Al4Ru3Fe (space group P4/mmm) by DFT (r2SCAN) (remark: without LO-TO splitting) -> ω_max(Γ) 376 1/cm
Rb2KAt3 (space group P-3m1) by TM -> volume per atom 49.9 Å^3/atom
Sn2SrBaTe4 (space group P2/m) by OFR2 -> electron effective mass m* 0.22 m0
Sn3NiBa (space group I4mm), +1% isotropic strain within the (001) plane by DFT-PBEsol -> lowest optical-branch frequency at the BZ center (negative for an imaginary mode) 76.15 1/cm